Calculated properties

Formula & System & Theory & Remark & Change from the bulk in the spacing between cation layers 1 and 2 (counted from the polarization's positive face) [%] & Change from the bulk in the spacing between cation layers 2 and 3 (counted from the polarization's positive face) [%] & Change from the bulk in the spacing between cation layers 3 and 4 (counted from the polarization's positive face) [%] & Change from the bulk in the spacing between cation layers 4 and 5 (counted from the polarization's positive face) [%] \\
\hline
polar o-phase (Pca21) ZrO2 (111) film with 5 layers of metal ions and vacuum on both sides & [001] polar axis, nitrogen replacing surface oxygen, 1 × (2 N for 3 O) per face per 46 Å² & r²SCAN+rVV10 & not checked against measurements & -3.5 & 1.7 & 1.2 & -2.9 \\